Compound & System & Functional & Remark & Defect-pair binding energy with a neighbouring V_Cu (positive: attractive, negative: repulsive) [eV] \\
\hline
Mo on Cu's site in amorphous Cu50Zr50 & mean over sites & RPBE on r2SCAN geometries & not checked against measurements; a learned potential made the glass; some hops differ from the host atom's; only 1 site gave a value; sites were chosen for an easy hop of the host's atom & 0.19 \\